Q: What does DFT-LDA give for WHf3O8 in P-4m2?
A: The density of states within about 0.4 eV of the Fermi level is 0.313 states/eV per atom.